Q: What does ωB97M-V//ωB97X-D3(BJ) give for the gas-phase reaction Ru(CO)<sub>4</sub>(OH<sub>2</sub>)⁻ (weakly bound complex) → Ru(CO)<sub>4</sub>⁻ + H<sub>2</sub>O (remark: not checked against measurements)?
A: The dissociation energy at 0 K is 0.32 eV.

Task: estimate the r²SCAN+rVV10 result for the band of the C-H stretch of CH3 bonded to O (one mode per cell) at the reacting site after the step O-H* + Hf(OMe)4 → O-Hf(OMe)3* + MeOH on surface-hydroxylated α-Al<sub>2</sub>O<sub>3</sub>(0001) with bridge-bonded OH at an areal density of 15.3 nm⁻² (cell area 1.4 nm²) (remark: such values missed their lab check in r2SCAN+rVV10; the product may have lower forms).
Answer: harmonic wavenumber 2971 cm-1, anharmonic wavenumber (Morse estimate) 2835 cm-1 and harmonic wavenumber with D in place of H 2196 cm-1

Task: estimate the ωB97M-V//r²SCAN+rVV10 result for the reaction O-H* + AlCl3 → O-AlCl2* + HCl on methylated amorphous SiO2 (a model of SiOCH), with 2.8 Si-CH3 and 1.4 OH per nm² (1.45 nm² cell) (remark: r2SCAN+rVV10 missed its lab check on barriers; a lower path may exist; one patch of a glass that a learned potential made; the slab may have a lower form).
Answer: activation barrier (from the adsorbed state) 0.88 eV and transition-state energy (relative to the separated reactants) -0.58 eV

Task: estimate the B2GP-PLYP-D3(BJ)//ωB97X-D3(BJ) result for the gas-phase dissociative ionization e⁻ + MoO(acac) → Mo(acac) + O⁺ + 2 e⁻ (acac: acetylacetonato) (remark: not checked against measurements; a ground state's spin is unsure).
Answer: thermochemical threshold energy at 0 K 21.15 eV

Q: What does DD-PBE0 give for a substitutional nitrogen impurity (N_O) in low-density (5.24 g cm⁻³) amorphous InGaZnO<sub>4</sub> (in place of an O atom that had two Ga neighbors at 1.81 and 1.86 Å and one Zn neighbor at 2.00 Å) (remark: a learned potential made the glass; not checked against measurements, and a related check on crystals missed; a single hole may be bound too weakly; one site in one model; includes a lasting rearrangement of the glass)?
A: The effective correlation energy U is 1.54 eV.

Q: What does rev-vdW-DF2 give for MoI<sub>4</sub> adsorbed on the (110) facet of tetragonal-phase MoSi<sub>2</sub> terminated by molybdenum and silicon (remark: this method missed its lab check on binding energies)?
A: The harmonic free energy of adsorption at 10 Pa (200 °C) is -4.54 eV, the harmonic free energy of adsorption at 10 Pa (300 °C) is -4.24 eV and the harmonic free energy of adsorption at 10 Pa (400 °C) is -3.93 eV.

Q: What does PW6B95-D3(BJ)//ωB97X-D3(BJ) give for the reactant complex of the gas-phase reaction Ti(N(CH3)2)4 + Si(OH)(NH2)3 → Ti(OSi(NH2)3)(N(CH3)2)3 + HN(CH3)2 (singlet; second reactant: a molecular model of a silanol on nitride; surface modeled: silicon nitride) (remark: not checked against measurements)?
A: The enthalpy at 298 K relative to the separated reactants is -34.8 kJ/mol.

Q: What does r²SCAN with HSE06 band edges give for interstitial N in anatase TiO2 (I41/amd) (remark: a lower state may be missing; the host's gap is unsure)?
A: The transition level above valence band (+3/+2) is 2.17 eV and the transition level below conduction band (+3/+2) is 1.46 eV.